Simulation summary

| crystal | space group | case | functional | ionization energy [eV] |
|---|---|---|---|---|
| rutile-type ZrO2 | #136 | (100) facet, film thickness 9.7 Å | HSE06 | 8.58 |
| tetragonal ordered In0.8Al0.2As | #119 | (100) facet, film thickness 8.5 Å | r2SCAN | 5.20 |